DFT results

TiTaC2 (P4/mmm, no. 123), (110)-oriented surface, 8.8 Å film
functional: r²SCAN
specific surface energy: 1.65 J m-2

Cd3S2Te (P-3m1, no. 164), (11-20)-oriented surface, 6.0 Å film
functional: r²SCAN
remark: doubtful: it includes the strain energy of another functional's geometry
specific surface energy: 0.67 J m-2

antifluorite lithium selenide, (111)-oriented surface, 17.4 Å film
functional: RPBE
specific surface energy: 0.28 J m-2

tetragonal rutile tin dioxide, (001)-oriented surface, 6.4 Å film
functional: WC
specific surface energy: 1.80 J m-2

HfTiSe4 (Pc), (010) surface, 19.4 Å film
functional: r²SCAN
remark: doubtful: it includes the strain energy of another functional's geometry
specific surface energy: 0.84 J m-2

MgPbSeTe (R3m, no. 160), (11-20)-oriented surface, 4.3 Å film
functional: PBE
specific surface energy: 0.16 J m-2

alpha-quartz silica (P3221, no. 154), (0001)-oriented surface, 9.2 Å film
functional: PBE
specific surface energy: 2.22 J m-2
experimental value: SiO2 (quartz, P3121): mean surface energy = 0.78 J/m² (powder)

theta-aluminum oxide (C2/m, no. 12), (001)-oriented surface, 11.0 Å film
functional: PET-OMAD-S (machine-learned potential)
specific surface energy: 1.65 J m-2
experimental value: Al2O3 (phase not stated): mean surface energy = 0.905 J/m² (face)

Nb2CN (P3m1, no. 156), (11-20)-oriented surface, 6.5 Å film
functional: PBE
remark: doubtful: it includes the strain energy of another functional's geometry
specific surface energy: 1.49 J m-2

ordered Hf0.5Ti0.5O2 (P21/m, no. 11), (010)-oriented surface, 3.6 Å film
functional: PBE
specific surface energy: 0.43 J m-2

BaAl4 (I4/mmm, no. 139), (100)-oriented surface, 9.1 Å film
functional: PBE
remark: doubtful: it includes the strain energy of another functional's geometry
specific surface energy: 0.77 J m-2

rutile (titanium dioxide), (110)-oriented surface, 6.4 Å film
functional: LDA
specific surface energy: 0.65 J m-2
experimental value: TiO2 (rutile, P42/mnm): mean surface energy = 2.2 J/m² (calorimetry)

α-quartz beryllium fluoride, (0001)-oriented surface, 12.2 Å film
functional: r²SCAN
specific surface energy: 0.95 J m-2

titanium aluminide (Pmmm, no. 47), (110)-oriented surface, 9.5 Å film
functional: AM05
remark: doubtful: it includes the strain energy of another functional's geometry
specific surface energy: 1.71 J m-2

SrPbCl4 (R-3m), (11-20) surface, 7.5 Å film
functional: PET-OMAD-S (machine-learned potential)
specific surface energy: 0.27 J m-2

dizirconium silicide (I4/mcm, no. 140), (101)-oriented surface, 10.3 Å film
functional: PBEsol
specific surface energy: 2.19 J m-2

PdNiGeSi (Pmn21, no. 31), (100)-oriented surface, 3.4 Å film
functional: AM05
remark: doubtful: it includes the strain energy of another functional's geometry
specific surface energy: 1.46 J m-2

MgLa2TiO6 (P21/c), (010) surface, 8.4 Å film
functional: LDA
remark: doubtful: it includes the strain energy of another functional's geometry
specific surface energy: 1.43 J m-2

CsCl-type YRh, (110)-oriented surface, 7.2 Å film
functional: MACE-MPA-0 (machine-learned potential)
specific surface energy: 1.12 J m-2

Sn3Ge3SeS2Te3 (Cm), (010) surface, 6.2 Å film
functional: PBE
remark: doubtful: it includes the strain energy of another functional's geometry
specific surface energy: 0.29 J m-2

hexagonal close-packed palladium, (10-10)-oriented surface, 9.4 Å film
functional: MACE-MPA-0 (machine-learned potential)
specific surface energy: 1.36 J m-2
experimental value: Pd (fcc, Fm-3m): mean surface energy = 2.1 J/m²

Hf3Si2 (P4/mbm, no. 127), (100)-oriented surface, 14.0 Å film
functional: r²SCAN
specific surface energy: 2.52 J m-2

ScAu3 (P63/mmc, no. 194), (0001)-oriented surface, 7.2 Å film
functional: PBE
specific surface energy: 1.01 J m-2

RuRh (C2/m, no. 12), (001)-oriented surface, 12.3 Å film
functional: SevenNet-0 (machine-learned potential)
specific surface energy: 2.20 J m-2